DFT results

When tetragonal B₃N₂P [I-4m2, tetragonal] (-0.75% equibiaxial strain in (110)) is calculated with PBEsol, the volume is 8 Å³/atom.

We ran HSE06 on monoclinic In₆NbSbTe₄ [C2/m, monoclinic] and found that its volume is 29 Å³/atom.

We ran PET-MAD-S 1.6 (machine-learned potential) on FeSi-type RuSi [P2₁3, cubic] (ε_[110] = -0.5%, uniaxial) and found that its volume is 13 Å³/atom.

We ran r2SCAN on NiAs-type BaO [P63/mmc] and found that its volume is 21 Å³/atom.